1. AuKRbAs (space group P21/m, #11): SG4 me* 0.32 m₀
2. AlKO2 (space group Pna21, #33), using the AgAlO2 cell parameters: HSE06 average nearest-neighbor distance 1.899 Å, mean bond length between the K site and its 4 nearest neighbours 2.656 Å